First-principles data

1. amorphous phase of In-Ga-Zn-O with 10:1:1 cation stoichiometry, In atom (bonded to 6 O at 2.13 to 2.40 Å), defect-free, quenched sample 4: HSE06 on r²SCAN geometries (remark: such values missed their lab check, which had only other elements; a learned potential made the glass) quadrupole coupling C_Q of ¹¹⁵In 209 MHz
2. β-Si3N4 (P63/m), vacancy of N next to a vacancy of Si, on the N site with 3 Si neighbours at a mean 1.74 Å, net spin 1 μB at charge 0 and 0 μB at charge -1, in a metastable form at charge 0: r2SCAN mass-weighted displacement ΔQ between the charge states (0/-1) 0.87 amu^½ Å, largest displacement of an atom between the charge states (0/-1) 0.09 Å
3. gas-phase reaction PdCl → Pd + Cl: a collision-limit estimate on PBE0-D3(BJ) (remark: not checked against measurements) log10 of an upper bound on the high-pressure rate constant in s⁻¹ (200 °C) -17.9, log10 of an upper bound on the high-pressure rate constant in s⁻¹ (300 °C) -12.3, log10 of an upper bound on the high-pressure rate constant in s⁻¹ (400 °C) -8.4
4. NO₂/α-cristobalite SiO₂(101), single-silanol density 4.9 nm⁻², coverage 0.61 per nm², intact: r²SCAN+rVV10 deformation energy of the surface 0.06 eV, deformation energy of the adsorbate 0.00 eV, interaction energy of the deformed adsorbate and surface -0.33 eV, nonlocal dispersion term of the adsorption energy -0.13 eV, zero-point energy change on adsorption 0.03 eV, highest harmonic wavenumber of the adsorbate 1695 cm-1
5. Ni(Me-amd)2 adsorbed on Al/Ni-terminated NiAl(110), Me-amd: N,N'-dimethylacetamidinate: r²SCAN+rVV10//rev-vdW-DF2 (remark: the same calculation in rev-vdW-DF2 missed its lab check on binding energies) harmonic free energy of adsorption at 10 Pa (200 °C) -1.71 eV, harmonic free energy of adsorption at 10 Pa (300 °C) -1.35 eV, harmonic free energy of adsorption at 10 Pa (400 °C) -1.00 eV
6. B-substituted AlN in the layered hexagonal phase, kept flat, with B at 8.33% cation-site occupancy, clamped to the wurtzite phase's (0001) plane at -3% biaxial strain, one quasi-random Al44B4N48 cell: r²SCAN+rVV10 effective coordination number of Al 3.4, mean bond length of Al 1.780 Å, effective coordination number of B 3.0, mean bond length of B 1.447 Å, effective coordination number of N 3.0, mean bond length of N 1.716 Å
7. low-density amorphous InGaZnO₄ (5.24 g/cm³), Zn atom (bonded to 5 O; to 4 O without the defect; 2.65 Å from the defect) at interstitial H (charge -1; as a hydroxyl; nearest metals Zn at 2.7 Å, In at 2.7 Å, Ga at 3.0 Å, Ga at 3.1 Å and In at 3.2 Å): HSE06 on r²SCAN geometries (remark: such values missed their lab check; a learned potential made the glass; metals trap two of the electrons, and in HSE06 such forms are almost never as stable as charge +1; includes a lasting rearrangement of the glass) quadrupole coupling C_Q of ⁶⁷Zn 26.6 MHz
8. Mg-substituted ZnO in the layered hexagonal phase, kept flat, with Mg at 50% cation-site occupancy, stress-free, one quasi-random Zn24Mg24O48 cell: r²SCAN+rVV10 volume per cation site 22.12 Å³, c/a ratio 1.241
9. SiCl₂F* ⟶ SiCl₂* + F* at the Si-terminated (011) facet of RhSi (MnP structure type, lattice constants b < a < c): rev-vdW-DF2 (remark: not checked against measurements) reaction energy (each species adsorbed separately) -0.50 eV
10. CaMgSi₂O₆ with an amorphous structure, reaction Ca-O + H2O → Ca-OH + H-O of one molecule with one Ca-O bond, at one 2.27 Å bond picked as typical, with the attacked Ca bonded to 6 O, and the leaving O to 1 Si and 2 Ca at angles of 117° and 135° to the bond, in the product: r²SCAN+rVV10 (remark: a learned potential made the glass; other bonds change too; the attacked bond doesn't fully break) Bader charge of the attacked Ca 1.63 e, Bader charge of the leaving O -1.51 e, Bader charge of the molecule's O -1.37 e, Bader charge of the transferred H 0.64 e
11. the gas-phase dissociative electron attachment e⁻ + Ni(NH2) → Ni + NH2⁻: PBE0-D3(BJ)//ωB97X-D3(BJ) (remark: not checked against measurements; the double hybrid and the other functionals disagree) thermochemical threshold energy at 0 K 2.10 eV
12. CH₃N(CH₂)CH₂C(CH₂)O + O → CH₂N(CH₂)CH₂C(CH₂)O + OH reaction with all species adsorbed on Cu(111): r²SCAN+rVV10//rev-vdW-DF2 (remark: the same calculation in rev-vdW-DF2 missed its lab check) activation barrier from the separately adsorbed reactants 0.92 eV